DFT results

compound & symmetry & system & method & result \\
\hline
ordered Ba$_{0.5}$Sr$_{0.5}$PSe$_{3}$ & Pc & - & r2SCAN+rVV10 & average volume per atom 27.8 A^3/atom \\
CoFeSe$_{4}$ & P2$_{1}$/c & double counting: fixed, kelvin: 600 & PBEsol+DMFT at 600 K with a fixed double counting, paramagnetic & DMFT bandgap E$_{g}$ in the PM phase 0.0 eV; DMFT mass renormalization 2.2; γ per formula unit (DMFT) 27.4 mJ/(mol K²); maximum persistent local magnetic moment along one axis in the paramagnetic state (DMFT) 0.8 μ_B; maximum root-mean-square z component of the instantaneous local moment in DMFT 1.61 μ_B \\